First-principles data

compound & case & method & remark & result \\
\hline
unpassivated MgO(100) surface & etch step CH2F2(g) → CH2F (on 1 Mg and 1 O) + F (on 1 Mg) (CH2F2 breaking its C-F bond), simulation box with 1.41 nm² in-plane area & r²SCAN+rVV10 & charges from the smooth valence density & combined Bader charge at the saddle point of the atoms originally in the gas phase -0.32 e; total QTAIM charge of the gas-derived atoms with the reaction products adsorbed -0.38 e \\
Al–Rh pair (neutral atoms, isolated) & energies in the center-of-mass system, collision at zero impact parameter, lowest state found & scalar-relativistic Hartree-Fock & not checked against measurements & distance of closest approach r$_{0}$ at E = 1 eV 1.866 Å; distance of closest approach r$_{0}$ at E = 3 eV 1.720 Å; distance of closest approach r$_{0}$ at E = 10 eV 1.488 Å; distance of closest approach r$_{0}$ at E = 30 eV 1.255 Å; distance of closest approach r$_{0}$ at E = 100 eV 0.995 Å; distance of closest approach r$_{0}$ at E = 300 eV 0.753 Å \\
amorphous 3:1:2 indium-gallium-zinc oxide & O atom (neighbours Zn at 1.79 Å (which has 3 O), In at 2.06 Å (5 O), In at 2.06 Å (5 O); 3.19 Å from the defect) at an O vacancy (charge +2; the missing O was bonded to 2 In, 1 Ga and 1 Zn; nearest metals In at 2.1 Å, In at 2.3 Å, Ga at 2.4 Å, Zn at 2.9 Å and Ga at 3.3 Å), convolved with a 1 eV broadening function, energies calibrated on the observed peak of ZnO & r²SCAN with a full core hole & not checked against measurements; a learned potential made the glass; includes a lasting rearrangement of the glass & X-ray absorption cross-section σ at O K-edge peak 1 of 2 1.04 Mb; O K-edge XANES peak height (absolute cross section, 2nd of 2 peaks) 0.69 Mb \\
gaseous HfCp2H2 & name: bis(cyclopentadienyl)dihydridohafnium & r²SCAN-D4//ωB97X-D3(BJ) & not checked against measurements & vertical ionization potential 8.52 eV; adiabatic ionization energy (rearranged cation) 6.79 eV; electron affinity (adiabatic) 0.36 eV; first VDE of the corresponding monoanion 0.46 eV \\